When B trapped at a vacancy of Co in CoSi2 (Fm-3m) (B next to 8 Si) is calculated with r2SCAN+rVV10 on rescaled r2SCAN geometries (remark: not checked against measurements; the lowest interstitial has a host atom off its site, which may take a high barrier to reach; in the undisturbed crystal it would dissolve less, bind to vacancies much more strongly and perhaps move faster), the E_b of interstitial B to the vacancy (no ZPE, E_b > 0 for attraction) is 1.43 eV and the vacancy trap binding energy for the boron interstitial (attraction positive, r2SCAN ZPVE included) is 1.44 eV.